sapphire (Al2O3), (V_Al–Ca_Al) defect complex / HSE06 (remark: Ca_Al–v_Al(+3) can rearrange into a lower defect; the host may rearrange around Ca_Al–v_Al(+3); Ca_Al–v_Al(+2) can rearrange into a lower defect; the host may rearrange around Ca_Al–v_Al(+2); Ca_Al–v_Al can rearrange into a lower defect) / charge-state transition level (3+/2+) referenced to the VBM: 0.10 eV / charge-state transition level (3+/2+) under the CBM: 8.00 eV
Li2CdSiS4 (Pmn21), Si on Li's site / HSE06 / charge-state transition level (3+/+) referenced to the VBM: 1.69 eV / charge-state transition level (3+/+) under the CBM: 2.18 eV / charge-state transition level (+/0) referenced to the VBM: 2.96 eV / donor ionization energy (+/0): 0.90 eV / acceptor ionization energy (0/−): 3.13 eV / charge-state transition level (0/−) under the CBM: 0.74 eV